First-principles data

RPBE//rev-vdW-DF2 gives the reaction Ru(acac)2(CO)2* → Ru(CH3C(O)CC(CH3)O)(acac)(CO)2* + H* on Al-terminated RuAl(100) precovered with 2.5 CH3 per nm² (1.61 nm² cell, acac: acetylacetonate) (remark: the barrier may be far too high, as the path may not begin at the reactant's lowest pose; the clean surface was searched harder than the layer) a ΔΔE_TS (covered − clean, each vs. gas phase) of 0.39 eV. DFT (PBEsol) predicts that the band of the antisymmetric Al-F stretch of F bonded to two Al (mixed with the Al-F stretch of F bonded to two Al; the higher in wavenumber of 2 such; 2 modes per cell) on fluorinated α-Al2O3(0001), with 15.3 bridging F per nm² (1.4 nm² supercell) (remark: not checked against measurements; rough, from few k-points) has an absolute IR intensity A per cell (E ∥ surface, both directions summed) of 0.0 km/mol.